Calculated properties

* gas-phase DEA reaction CI₂ + e⁻ → CI + I⁻: ωB97M-V//ωB97X-D3(BJ) (remark: not checked against measurements) thermochemical threshold Eth(0 K) -0.93 eV
* the gas-phase dissociative ionization e⁻ + Si(OH)3 → Si(OH)2 + OH⁺ + 2 e⁻: PBE0-D3(BJ)//ωB97X-D3(BJ) (remark: not checked against measurements) thermochemical threshold Eth(0 K) 16.39 eV
* reaction AlClI(g) + e⁻ → AlCl⁺(g) + I⁻(g) + e⁻: PBE0-D3(BJ)//ωB97X-D3(BJ) (remark: not checked against measurements) thermochemical threshold Eth(0 K) 7.92 eV
* the gas-phase dissociative electron attachment e⁻ + AsFCl2 → AsCl2⁻ + F: ωB97M-V//ωB97X-D3(BJ) (remark: not checked against measurements; a ground state's spin is unsure) thermochemical threshold Eth(0 K) 2.75 eV
* gas-phase dissociative electron attachment e⁻ + SiMe2(OtBu) → SiMe(OtBu)⁻ + CH3: r2SCAN-D4//ωB97X-D3(BJ) (remark: not checked against measurements) thermochemical threshold Eth(0 K) 2.04 eV
* gas-phase dissociative electron attachment e⁻ + AsH2(SiMe3) → AsH(SiMe3)⁻ + H: ωB97M-V//ωB97X-D3(BJ) (remark: not checked against measurements) thermochemical threshold Eth(0 K) 1.55 eV
* gas-phase dissociative electron attachment e⁻ + TiCpBr2 → TiCpBr + Br⁻: PBE0-D3(BJ)//ωB97X-D3(BJ) (remark: not checked against measurements) thermochemical threshold Eth(0 K) 0.48 eV
* gas-phase dissociative electron attachment e⁻ + GeMe3(NC4H8) → GeMe2(NC4H8)⁻ + CH3, ligand: pyrrolidino: ωB97M-V//ωB97X-D3(BJ) (remark: not checked against measurements) thermochemical threshold Eth(0 K) 1.94 eV
* the gas-phase dissociative electron attachment e⁻ + SiHMe(OEt) → SiH(OEt)⁻ + CH3: B2GP-PLYP-D3(BJ)//ωB97X-D3(BJ) (remark: not checked against measurements) thermochemical threshold Eth(0 K) 1.93 eV
* gas-phase SiH₃⁺ formation via e⁻ + Y(SiH₃)₃ → Y(SiH₃)₂ + SiH₃⁺ + 2e⁻: CCSD(T)//ωB97X-D3(BJ) (remark: not checked against measurements) thermochemical threshold Eth(0 K) 10.61 eV
* dissociative (e,2e) reaction of gas-phase GeH₃Cl leading to neutral GeH₂Cl and the H⁺ ion: PBE0-D3(BJ)//ωB97X-D3(BJ) (remark: not checked against measurements) thermochemical threshold Eth(0 K) 17.01 eV
* the gas-phase ion-pair formation e⁻ + SiMe2(NEt2) → SiMe(NEt2)⁺ + CH3⁻ + e⁻: PBE0-D3(BJ)//ωB97X-D3(BJ) (remark: not checked against measurements) thermochemical threshold Eth(0 K) 9.44 eV
* gas-phase ion-pair formation e⁻ + WF5(NEt2) → WF4(NEt2)⁺ + F⁻ + e⁻: ωB97M-V//ωB97X-D3(BJ) (remark: not checked against measurements) thermochemical threshold Eth(0 K) 8.71 eV
* IrF₃⁺ + NH₂ + 2e⁻ channel in electron ionization of gas-phase IrF₃(NH₂): PBE0-D3(BJ)//ωB97X-D3(BJ) (remark: not checked against measurements; includes a large, rough spin-orbit shift; a ground state's spin is unsure) thermochemical threshold Eth(0 K) 13.93 eV
* the gas-phase dissociative ionization e⁻ + ZrCl(OH) → Zr(OH) + Cl⁺ + 2 e⁻: B2GP-PLYP-D3(BJ)//ωB97X-D3(BJ) (remark: not checked against measurements; a ground state's spin is unsure; spin-contaminated) thermochemical threshold Eth(0 K) 18.13 eV
* ionizing electron–Pt(OH) collision yielding OH⁺ + Pt + 2e in the gas phase: r2SCAN-D4//ωB97X-D3(BJ) (remark: not checked against measurements; a ground state's spin is unsure) thermochemical threshold Eth(0 K) 16.31 eV